Calculated properties

the reaction CH3C(O)2CHC(CH2)O* + O* → CH3C(O)2CHC(CH)O* + OH* on Rh(100) by r2SCAN+rVV10//rev-vdW-DF2 (remark: not checked against measurements) → reaction energy E$_{rxn}$, non-interacting separate adsorbates 0.33 eV
amorphous In-Zn oxide (In:Zn = 1:1), O atom (bonded to 3 In; 3.60 Å from the defect) at interstitial H (charge -1; as H on metal; nearest metals In at 1.8 Å, Zn at 2.6 Å, In at 3.1 Å, Zn at 3.1 Å and Zn at 3.1 Å) by r2SCAN (remark: such values missed their lab check; a learned potential made the glass; usually not the lowest form at this charge) → ¹⁷O C_Q 6.35 MHz, EFG tensor asymmetry 0.27
interstitial O near SiO$_{2}$-covered polar faces of Al$_{0.25}$Ga$_{0.75}$N, 5.7 Å into the amorphous SiO2 from interface 2, the N face, (000-1), of Al0.25Ga0.75N against SiO2, bonded to 1 O + 1 Si at charge +1, bonded to 1 Ga + 1 Si at charge -2 by HSE06 (remark: one site in one model; the defect moves or rebonds away from this site; its depth differs with its charge) → net spin moment of the cell at charge -2 0.00 μ_B, shortest interatomic distance from the O atom to a bonded neighbour, Ga, charge state -2 1.719 Å, intrinsic atomic orbital (IAO) partial charge of O in charge state -2 -0.85 e
ordered Hf$_{0.5}$Zr$_{0.5}$O$_{2}$ (space group No. 7), substitutional S impurity at the O site, polar orthorhombic phase, Hf and Zr in alternate (001) planes, charge +3, spin 1/2, on the O site with 2 Hf and 1 Zr at a mean 2.11 Å, about C1 symmetry, nucleus: O with 1 S at 2.06 Å, 2 Hf at 2.21 to 2.35 Å and 2 Zr at 2.30 to 2.37 Å, 2.06 Å from the atom with the most spin by PBEsol on HSE06 geometries (remark: this charge is never the stable one) → isotropic hyperfine parameter a for ¹⁷O -67.6 MHz, anisotropic ¹⁷O hyperfine coupling constant b (A∥ = a + 2b) -41.5 MHz, e²qQ/h for ¹⁷O -4.74 MHz, integrated spin magnetization in the atom's Voronoi volume 0.259 electrons
amorphous oxide with a metal composition of In:Ga:Zn = 5:1:6, Ga atom (bonded to 4 O; 3.55 Å from the defect) at an O vacancy with one H 2.6 Å away (charge -1; as H on metal; the missing O was bonded to 2 In and 2 Zn; the metals nearest to the vacant site are In at 1.6 Å, In at 1.9 Å, Zn at 2.6 Å, Zn at 2.7 Å and Zn at 2.9 Å) by HSE06 on r2SCAN geometries (remark: such values missed their lab check; a learned potential made the glass; it may ionize in a larger cell; metals trap two of the electrons, and in HSE06 such forms are almost never as stable as charge +1) → quadrupole interaction constant C_Q of the ⁷¹Ga nucleus -12.3 MHz
ordered In$_{0.25}$Al$_{0.75}$P (space group No. 215), substitutional Li impurity at the Al site, atomically ordered alloy by r2SCAN with HSE06 band edges (remark: a further charge may be stable) → maximum stable charge state 4 e, lowest charge state that is stable -2 e
amorphous oxide of Ga and Zn in the atomic ratio 5:1, O atom (bonded to 3 Ga; 2.77 Å from the defect) at an O vacancy holding one H (charge +1; as H on metal; the missing O was bonded to 3 Ga; nearest metals Ga at 1.6 Å, Ga at 1.9 Å, Ga at 2.3 Å, Ga at 3.2 Å and Ga at 3.6 Å) by r2SCAN (remark: not checked against measurements; a learned potential made the glass; includes a lasting rearrangement of the glass; without the cell's charged background, about 0.2 eV higher per unit of positive charge; with the core hole its sign may differ) → O 1s binding energy shift in the initial-state approximation, relative to the O mean in the pristine film 0.69 eV, initial-state contribution to the O 1s binding energy shift, referenced to the same atom with no defect present -0.27 eV
hydrogenated amorphous silicon carbide (SiC:H) with 42% H (modelled as Si40C44H60), reaction Si-H + CH3OH → Si-OCH3 + H2 of one molecule with one Si-H bond, at one 1.49 Å bond picked for a low transition state, with the attacked Si bonded to 1 H and 3 C, and the leaving H to 1 Si, in the product by r2SCAN+rVV10 (remark: the glass is a bond-switching model) → attacked-Si Bader charge 2.90 e, partial charge (Bader) on the molecule's O -1.38 e
ordinary-density a-SiO$_{2}$ constructed with a bond-switching algorithm, reaction Si-O + HCl → Si-Cl + H-O of one molecule with one Si-O bond, attack on the Si of an SiO4 unit at one 1.64 Å bond chosen for a low saddle point, leaving O shared by 2 Si with a bridging angle of 113° by r2SCAN+rVV10 (remark: this method missed its lab check on reaction energies; the glass is a bond-switching model) → energy of the product minus that of the free molecule plus the empty glass 0.35 eV
gaseous CHCCHCCO, N$_{2}$ bath gas at 100 Pa, reactant at 10 Pa by unimolecular rate theory on ωB97M(2)//PBE0-D3(BJ) (remark: the same calculation in ωB97M-V missed its lab check on main-group rates; faster routes may be missing) → log10 of an upper bound on the total one-step unimolecular decomposition rate in s⁻¹ at 100 °C -32.2, log10 of an upper bound on the total one-step unimolecular decomposition rate in s⁻¹ at 200 °C -21.8, log10 of an upper bound on the total one-step unimolecular decomposition rate in s⁻¹ at 300 °C -15.1, log10 of an upper bound on the total one-step unimolecular decomposition rate in s⁻¹ at 400 °C -10.3, lower-limit temperature for total one-step unimolecular decomposition at 0.01 s⁻¹ 700 °C
amorphous In-Ga-Zn oxide (In:Ga:Zn = 2:1:2), O atom (neighbours Zn at 1.97 Å (which has 4 O), Zn at 2.09 Å (5 O), In at 2.10 Å (5 O), In at 2.18 Å (6 O)), defect-free, quenched sample 7, 1 eV broadening, energy scale calibrated to ZnO's measured peak by r2SCAN with a full core hole (remark: such values missed their lab check; a learned potential made the glass) → oxygen K-edge XAS onset (0.25 Mb cross-section threshold) 531.68 eV, spectral centroid E$_{c}$ of the oxygen K-edge absorption in the range 528 to 548 eV 538.55 eV, O K-edge XAS peak position (1st of 2 peaks) 535.0 eV, O K-edge photoabsorption peak location (no. 2 of 2) 542.0 eV
hydroxylated monoclinic HfO$_{2}$($\bar{1}$11) slab carrying 2.3 bridging and 2.3 terminal OH groups per square nanometer, band of the C-H stretch of CH2 bonded to C and Ga (mixed with the C-H stretch of CH3 bonded to C; the higher in wavenumber of 2 such; one mode per cell) at the reacting site after the step O-H* + GaEt3 → O-GaEt2* + C2H6, simulation cell of 1.3 nm² by r2SCAN+rVV10 (remark: such values missed their lab check in r2SCAN+rVV10; the product may have lower forms) → harmonic frequency 3023 1/cm, anharmonic frequency (Morse estimate) 2888 1/cm, harmonic vibrational frequency upon H-to-D isotopic substitution 2225 1/cm
HfSSe on HfSe$_{2}$ with the S plane at the interface (S-Hf-Se upward), midway between AbC AbC and AbC BcA stacking, stacking sequence read from the bottom up, capital letters denote anions, lattice-matched by strain by LDA (remark: not checked against measurements; rough, as the gap is nearly or fully closed) → total energy referenced to the AbC AbC stacking order 33.18 meV per unit cell, d$_{int}$ (distance between the layers' facing atomic planes) 3.022 Å, out-of-plane potential difference (top minus bottom, in vacuum) -71.7 mV
one Zr atom on free-standing pristine monolayer 1T-HfSe2, where it lands by r2SCAN+rVV10 (remark: this method missed its lab check) → atom–sheet distance, measured from the sheet's mid-plane 2.54 Å
CW$_{2}$ (space group No. 162), Y diffusion via vacancies, substitutional on the W site, paired with V_W by optB86b-vdW on r2SCAN geometries (remark: not checked against measurements; activation energies built on it missed their lab check) → migration energy along [001] 3.25 eV, upper bound on the migration barrier for three-dimensional diffusion 3.34 eV, energy of the highest solute–vacancy exchange transition state above the lowest-energy solute–vacancy pair 1.73 eV
gaseous AlH(iBu), name: hydrido(isobutyl)aluminium by G0W0@ωB97X-D3(BJ)//ωB97X-D3(BJ) (remark: not checked against measurements) → binding energy of occupied level 1 counted down from the HOMO, degenerate levels counted once 7.4 eV, binding energy of occupied level 2 counted down from the HOMO, degenerate levels counted once 9.8 eV, binding energy of occupied level 3 counted down from the HOMO, degenerate levels counted once 10.3 eV, binding energy of occupied level 4 counted down from the HOMO, degenerate levels counted once 11.8 eV, binding energy of occupied level 5 counted down from the HOMO, degenerate levels counted once 12.4 eV, binding energy of occupied level 6 counted down from the HOMO, degenerate levels counted once 12.9 eV